DD-PBE0 on HSE06 geometries gives Mo on the Zr site (Mo_Zr) in monoclinic zirconium dioxide (charge +1, spin 1/2, about C1 symmetry, nucleus: Zr with 7 O at 2.03 to 2.28 Å, 3.32 Å from the atom with the most spin) a spin density integrated over the atom's Voronoi cell of 0.001 electrons.
DD-r2SCAN predicts that As on the Ga site (As_Ga) in beta-gallium(III) oxide (on Ga bonded to 4 O at 1.84 Å on average, magnetization 0 μB per cell at charge +2 and 1 μB per cell at charge +1) (remark: one charge is never the lowest (negative U); the host also self-traps holes; such values missed their lab check) has a PL FWHM (0 K, hole capture, initial charge +1) of 0.71 eV.
r2SCAN+rVV10//rev-vdW-DF2 gives atomic B adsorbed on Rh(211) precovered with 10.3 B per nm² (1.07 nm² cell) (remark: the same calculation in rev-vdW-DF2 missed its lab check on clean surfaces; the slab's lower magnetic state isn't used) an energy of formation from BH3(g) and H2(g) of -1.38 eV and a ΔΔE_ads vs. clean surface (positive = weaker binding) of 0.98 eV.
r2SCAN-D4//ωB97X-D3(BJ) gives the gas-phase ligand exchange SiH2I2 + SiH2I2 → SiHI3 + SiH3I (remark: not checked against measurements) a molar reaction enthalpy Δ_rH at T = 298 K of 1.7 kJ mol⁻¹.
hybrid DFT (HSE06) gives interstitial H in rutile TiO2 in P42/mnm (net spin 0 μB at charge +1 and 1 μB at charge 0) (remark: depends on the cell's size; the host also self-traps holes; such values missed their lab check) a PL FWHM (0 K, hole capture, initial charge 0) of 0.49 eV.
optB88-vdW//rev-vdW-DF2 gives WCl6* → WCl5* + Cl* on the Si-terminated tetragonal WSi2(112) surface with 3.2 N(CH3)2/nm² preadsorbed (A = 1.24 nm²) (remark: the same calculation in rev-vdW-DF2 missed its lab check on clean surfaces' barriers; any barrier to entering the layer is left out) an apparent activation energy relative to the gas-phase reactant of -2.34 eV.
HSE06 ΔSCF predicts that a C atom (bonded to 1 H at 1.09 Å and 3 Si at 1.86 to 1.87 Å; bonded to the added H; 0.7 Å into the 4H-SiC from the interface) at a Si vacancy with added 2 H (charge 0; 2.1 Å into the 4H-SiC from the interface) in a stack of SiO2/4H-SiC(11-20) (remark: atoms' shifts narrowly missed their lab check; one small model of the interface) has a ΔE_B(C 1s) relative to the same atom in the defect-free system of 0.10 eV.
DFT (r2SCAN) predicts that vacancy-assisted Re migration in AlSc in Pm-3m (substituting for Al, as a complex with a vacant Al site) (remark: this method missed its lab check) has a Q at fixed vacancy concentration of 3.12 eV.